Calculated properties

DFT-PBEsol gives CdZn4S5 [R3m] (remark: without LO-TO splitting) a highest phonon wavenumber at q = 0 (without LO–TO splitting) of 343 cm-1.
DFT-HSE06 gives TaNbRh4Al6 [I4/mmm] a volume of 14 Å³/atom.
DFT-PBEsol predicts that Sr2LaSbO6 [C2/m] has a transverse sound velocity vt of the polycrystalline aggregate of 2.655 km/s and a Debye temperature ΘD from the average sound velocity of 360.3 K.
DFT-PBEsol gives In3GaSbPAs2 [Cm] a volume of 28 Å³/atom.